Computed values

- NiPb₂N₂ [I4/mmm], fixed Ca₂NiN₂ cell: DFT (LDA) electronic density of states near the Fermi level (within about 0.4 eV) 0.766 states/eV per atom
- NiTiB₄ [Cmmm]: HISS electronic density of states near the Fermi level (within about 0.4 eV) 0.189 states/eV per atom
- Sn₂GaMn₆Si₃ [Cmmm], pressurized to 8 GPa: DFT-PBEsol electronic density of states near the Fermi level (within about 0.4 eV) 0.989 states/eV per atom, spin polarization P close to the Fermi level -34.05 %, largest local magnetic moment (spin contribution) 1.378 Bohr magnetons
- GaRh₂YBC [Fmm2]: OFR2 electronic density of states near the Fermi level (within about 0.4 eV) 0.410 states/eV per atom
- RuTi [Cmmm]: optB88-vdW electronic density of states near the Fermi level (within about 0.4 eV) 0.871 states/eV per atom
- Ga₅InBa₄Si₂ [Imm2]: DFT (r2SCAN) electronic density of states near the Fermi level (within about 0.4 eV) 0.484 states/eV per atom
- TaHf₃S₆Te₂ [C2/m]: r2SCAN+rVV10 electronic density of states near the Fermi level (within about 0.4 eV) 0.348 states/eV per atom
- AlNi₄Ru₂Ge₅ [I4/mmm]: DFT (r2SCAN) electronic density of states near the Fermi level (within about 0.4 eV) 0.370 states/eV per atom
- AlRh₃ [P4/mbm]: WC electronic density of states near the Fermi level (within about 0.4 eV) 0.855 states/eV per atom
- OsO₂ [Pa3̄]: vdW-DF3-opt2 electronic density of states near the Fermi level (within about 0.4 eV) 0.543 states/eV per atom
- HfNbN2 [P-6m2], 3 + 3 superlattice: rVV10 electronic density of states near the Fermi level (within about 0.4 eV) 0.317 states/eV per atom
- AlCo₃Y₂ [R3̄m]: vdW-DF-cx electronic density of states near the Fermi level (within about 0.4 eV) 1.198 states/eV per atom
- Nb₄TaZrN₆ [P6̄m2]: DFT (LDA) electronic density of states near the Fermi level (within about 0.4 eV) 0.257 states/eV per atom
- Ga4B3Sb7 [R3m]: AM05 electronic density of states near the Fermi level (within about 0.4 eV) 0.072 states/eV per atom
- Au₆TeSe₆ [R3̄m]: WC electronic density of states near the Fermi level (within about 0.4 eV) 0.445 states/eV per atom
- AuAg₄Ca [R3m]: TPSS electronic density of states near the Fermi level (within about 0.4 eV) 0.393 states/eV per atom